Calculated properties

| Compound | Space group | Functional | Formation energy per atom [eV/atom] |
|---|---|---|---|
| LiC2N3 | Cmcm | r2SCAN+D3(BJ) | -0.16 |